Computed values

crystal; symmetry; functional; remark; result
GaRh2Y3; P4/mmm; r²SCAN; -; "Bader volume averaged over Y sites 15.3 Å^3; Bader volume averaged over Rh sites 26.4 Å^3; Bader volume averaged over Ga sites 26.6 Å^3"
Li3TbY2Se6; C2/m; r²SCAN shifted to the HSE06 gap; 4f levels left out; "calculated onset–gap separation (E_onset − E_gap) 1.14 eV; lowest photon energy with direct absorption coefficient α_dir ≥ 10 μm⁻¹ 3.56 eV; direct absorption coefficient at 589 nm 0.00 per μm; theoretical maximum power conversion efficiency of a 0.5 μm thick solar cell from direct absorption 0.8 %"
pyrite-type PtO2; -; r²SCAN shifted to the HSE06 gap; -; "direct absorption coefficient at 589 nm 22 per μm; theoretical maximum power conversion efficiency of a 0.5 μm thick solar cell from direct absorption 22.3 %"
InSc3Li4S8; R-3m; r²SCAN; -; ΔHf -1.78 eV atom⁻¹